DFT results

When iridium thermal ALD on the Ir(111) surface by alternating Ir(CH2CHCH2)3 and HCOOH pulses (doses: 10 Pa for 2 s then 100 Pa for 10 s, with 5 s purges) is calculated with a mean-field microkinetic model on r²SCAN+rVV10//rev-vdW-DF2 (worse than guessing on published processes) (remark: this model missed its lab check; the precursor already loosens a ligand as it lands; the model has no sink for the precursor's carbon, so any that stays limits growth; unlimited, CVD-like growth from an endless supply of gas, with solid C favoured), the net Ir loading per cycle at T = 400 °C is 3.6 atoms/nm².